DFT results

Ge3 Si5 Ti4 (Cm) by DFT (r2SCAN) -> isotropic shear modulus μ (Hill approximation) 101.7 GPa, isotropic Young's modulus in the Voigt–Reuss–Hill (VRH) scheme 241.0 GPa, formation energy referenced to the Cmcm phases of TiSi2 and TiGe2 18.20 meV atom⁻¹, νH 0.185, polycrystalline longitudinal elastic wave velocity vl 7.176 km/s, shear sound speed (polycrystalline) 4.460 km/s
KIn2F7 (potassium indium fluoride) (Cmmm) by DFT-PBEsol -> isotropic shear modulus μ (Hill approximation) 24.11 GPa, isotropic Young's modulus in the Voigt–Reuss–Hill (VRH) scheme 65.54 GPa, highest zone-center phonon frequency of the computed cell 561.6 cm⁻¹, νH 0.359, polycrystalline longitudinal elastic wave velocity vl 4.973 km/s, shear sound speed (polycrystalline) 2.332 km/s
In2Se (indium selenide) (P2_1/m) by PET-MAD-S 1.6 (machine-learned potential) -> isotropic shear modulus μ (Hill approximation) 14.70 GPa, isotropic Young's modulus in the Voigt–Reuss–Hill (VRH) scheme 38.84 GPa, νH 0.321, polycrystalline longitudinal elastic wave velocity vl 2.964 km/s, shear sound speed (polycrystalline) 1.522 km/s, Debye characteristic temperature from elastic data 169.4 K
Pb4 S1 Se3 Sn1 Te1 (Pm) by PET-OMAD-S (machine-learned potential) -> isotropic shear modulus μ (Hill approximation) 17.17 GPa, isotropic Young's modulus in the Voigt–Reuss–Hill (VRH) scheme 44.61 GPa, highest zone-center phonon frequency of the computed cell 183.5 cm⁻¹, formation energy referenced to the R3m phases of Pb4SnSe3Te2 and Pb4SnSe3S2 16.38 meV atom⁻¹, νH 0.299, polycrystalline longitudinal elastic wave velocity vl 2.773 km/s
CrFeCoGa (F-43m) by MACE-MPA-0 (machine-learned potential) -> isotropic shear modulus μ (Hill approximation) 79.29 GPa, isotropic Young's modulus in the Voigt–Reuss–Hill (VRH) scheme 205.9 GPa, elastic stiffness c11 215.8 GPa, elastic stiffness c12 147.9 GPa, elastic stiffness c44 138.2 GPa, νH 0.299
intermetallic MnCoNi2 (I4/mmm) by MEAM (force field) -> isotropic shear modulus μ (Hill approximation) 74.04 GPa, isotropic Young's modulus in the Voigt–Reuss–Hill (VRH) scheme 195.8 GPa, elastic stiffness c11 245.9 GPa, elastic stiffness c12 144.3 GPa, elastic stiffness c13 152.7 GPa, elastic stiffness c33 262.4 GPa
Hf2Ti2Cr3N7 (R3m) by MACE-MPA-0 (machine-learned potential) -> isotropic shear modulus μ (Hill approximation) 102.7 GPa, isotropic Young's modulus in the Voigt–Reuss–Hill (VRH) scheme 268.6 GPa, elastic stiffness c11 366.5 GPa, elastic stiffness c12 161.4 GPa, elastic stiffness c13 164.2 GPa, elastic stiffness c33 382.7 GPa
Mg3HfTiMnN6 (C2) by DFT-PBEsol -> isotropic shear modulus μ (Hill approximation) 149.2 GPa, isotropic Young's modulus in the Voigt–Reuss–Hill (VRH) scheme 360.5 GPa, highest zone-center phonon frequency of the computed cell 701.8 cm⁻¹, maximum local spin moment 2.674 Bohr magnetons, formation energy referenced to the C2/m phases of Mg3HfTi2N6 and Mg3HfMn2N6 7.092 meV atom⁻¹, νH 0.208
Ti4C3Ge MAX phase by SevenNet-0 (machine-learned potential) -> isotropic shear modulus μ (Hill approximation) 95.10 GPa, isotropic Young's modulus in the Voigt–Reuss–Hill (VRH) scheme 243.6 GPa, elastic stiffness c11 327.8 GPa, elastic stiffness c12 130.7 GPa, elastic stiffness c13 117.6 GPa, elastic stiffness c33 283.5 GPa
C3 N6 Y2 (C2/m) by DFT (r2SCAN) -> isotropic shear modulus μ (Hill approximation) 46.65 GPa, isotropic Young's modulus in the Voigt–Reuss–Hill (VRH) scheme 122.6 GPa, νH 0.314, polycrystalline longitudinal elastic wave velocity vl 6.981 km/s, shear sound speed (polycrystalline) 3.636 km/s, Debye characteristic temperature from elastic data 518.6 K
Ge1 S4 Se4 Sn3 (P1) by SevenNet-l3i5+D3(BJ) (machine-learned potential) -> isotropic shear modulus μ (Hill approximation) 8.49 GPa, isotropic Young's modulus in the Voigt–Reuss–Hill (VRH) scheme 21.36 GPa, highest zone-center phonon frequency of the computed cell 381.9 cm⁻¹, formation energy referenced to the Pc phases of GeSeS and SnSeS -1.665 meV atom⁻¹, νH 0.259
MgHg2Zn2Se5 (magnesium mercury zinc selenide) (I-4m2) by MACE-MPA-0 (machine-learned potential) -> isotropic shear modulus μ (Hill approximation) 17.24 GPa, isotropic Young's modulus in the Voigt–Reuss–Hill (VRH) scheme 46.02 GPa, elastic stiffness c11 75.18 GPa, elastic stiffness c12 23.11 GPa, elastic stiffness c13 40.01 GPa, elastic stiffness c33 61.06 GPa
intermetallic YNb2Ru3 (P4/mmm) by PET-OMAD-S (machine-learned potential) -> isotropic shear modulus μ (Hill approximation) 65.47 GPa, isotropic Young's modulus in the Voigt–Reuss–Hill (VRH) scheme 173.2 GPa, elastic stiffness c11 304.0 GPa, elastic stiffness c12 111.0 GPa, elastic stiffness c13 104.5 GPa, elastic stiffness c33 232.5 GPa
intermetallic FePd5Cu6 (Immm) by MACE-MPA-0 (machine-learned potential) -> isotropic shear modulus μ (Hill approximation) 46.94 GPa, isotropic Young's modulus in the Voigt–Reuss–Hill (VRH) scheme 126.8 GPa, νH 0.351, polycrystalline longitudinal elastic wave velocity vl 4.556 km/s, shear sound speed (polycrystalline) 2.182 km/s, Debye characteristic temperature from elastic data 306.0 K
Ta2O5 (C2/m) by PET-OMat-S (machine-learned potential) -> isotropic shear modulus μ (Hill approximation) 25.37 GPa, isotropic Young's modulus in the Voigt–Reuss–Hill (VRH) scheme 68.81 GPa, νH 0.356, polycrystalline longitudinal elastic wave velocity vl 4.493 km/s, shear sound speed (polycrystalline) 2.123 km/s, Debye characteristic temperature from elastic data 268.3 K; vs experiment: Ta2O5 (phase not stated): shear modulus = 58 GPa (effective C44 of textured sputtered film, surface acoustic waves), Young's modulus = 116 GPa (film, ion-beam sputtered, 150 nm on fused silica, nanoindentation continuous stiffness), Poisson's ratio = 0.29 (film), longitudinal speed of sound = 4.8 km/s (textured sputtered film, surface acoustic waves), transverse speed of sound = 2.6 km/s (textured sputtered film, surface acoustic waves)
Sb2 Se1 Te2 (C2/m) by PET-OMAD-S+D3(BJ) (machine-learned potential) -> isotropic shear modulus μ (Hill approximation) 20.83 GPa, isotropic Young's modulus in the Voigt–Reuss–Hill (VRH) scheme 54.32 GPa, νH 0.304
intermetallic InRhCu10 (Cm) by PET-OMAD-S (machine-learned potential) -> isotropic shear modulus μ (Hill approximation) 45.89 GPa, isotropic Young's modulus in the Voigt–Reuss–Hill (VRH) scheme 125.0 GPa, highest zone-center phonon frequency of the computed cell 283.4 cm⁻¹, formation energy referenced to the Amm2 phases of RhCu5 and InCu5 -47.98 meV atom⁻¹, νH 0.362, polycrystalline longitudinal elastic wave velocity vl 4.711 km/s
Al3InO6 (C2/m) by SevenNet-0 (machine-learned potential) -> isotropic shear modulus μ (Hill approximation) 69.46 GPa, isotropic Young's modulus in the Voigt–Reuss–Hill (VRH) scheme 182.2 GPa, highest zone-center phonon frequency of the computed cell 871.6 cm⁻¹, νH 0.311, polycrystalline longitudinal elastic wave velocity vl 7.294 km/s, shear sound speed (polycrystalline) 3.817 km/s
As4 Ir4 Se1 Te3 (R3) by MACE-MPA-0 (machine-learned potential) -> isotropic shear modulus μ (Hill approximation) 80.18 GPa, isotropic Young's modulus in the Voigt–Reuss–Hill (VRH) scheme 201.3 GPa, highest zone-center phonon frequency of the computed cell 239.5 cm⁻¹, formation energy referenced to the P213 phases of IrAsTe and IrAsSe 12.88 meV atom⁻¹, νH 0.255, polycrystalline longitudinal elastic wave velocity vl 4.781 km/s
Lu4AlGa3C4 (lutetium aluminum gallium carbide) (Cm) by PET-MAD-S 1.6 (machine-learned potential) -> isotropic shear modulus μ (Hill approximation) 92.90 GPa, isotropic Young's modulus in the Voigt–Reuss–Hill (VRH) scheme 217.2 GPa, highest zone-center phonon frequency of the computed cell 669.9 cm⁻¹, formation energy referenced to the Cmcm phases of LuAlC and LuGaC -2.053 meV atom⁻¹, νH 0.169, polycrystalline longitudinal elastic wave velocity vl 5.057 km/s
Li2HgBr4 (lithium mercury bromide) (I-4) by DFT (r2SCAN) -> isotropic shear modulus μ (Hill approximation) 5.40 GPa, isotropic Young's modulus in the Voigt–Reuss–Hill (VRH) scheme 14.30 GPa, elastic stiffness c11 17.31 GPa, elastic stiffness c12 12.76 GPa, elastic stiffness c13 11.18 GPa, elastic stiffness c33 17.33 GPa
Ba2CaMgGe2 (barium calcium magnesium germanide) (Pmc2_1) by PET-OMAD-S (machine-learned potential) -> isotropic shear modulus μ (Hill approximation) 21.16 GPa, isotropic Young's modulus in the Voigt–Reuss–Hill (VRH) scheme 52.09 GPa, highest zone-center phonon frequency of the computed cell 204.1 cm⁻¹, formation energy referenced to the Pnma phases of BaCaGe and BaMgGe 5.727 meV atom⁻¹, νH 0.231, polycrystalline longitudinal elastic wave velocity vl 3.663 km/s
Ba2 Ge2 O1 Y2 (I4/mmm) by SevenNet-0 (machine-learned potential) -> isotropic shear modulus μ (Hill approximation) 18.64 GPa, isotropic Young's modulus in the Voigt–Reuss–Hill (VRH) scheme 49.23 GPa, elastic stiffness c11 97.59 GPa, elastic stiffness c12 52.98 GPa, elastic stiffness c13 27.46 GPa, elastic stiffness c33 45.67 GPa
intermetallic Mg2AuZn3 (R-3m) by SevenNet-0 (machine-learned potential) -> isotropic shear modulus μ (Hill approximation) 18.31 GPa, isotropic Young's modulus in the Voigt–Reuss–Hill (VRH) scheme 50.90 GPa, elastic stiffness c11 102.5 GPa, elastic stiffness c12 59.98 GPa, elastic stiffness c13 66.50 GPa, elastic stiffness c33 106.7 GPa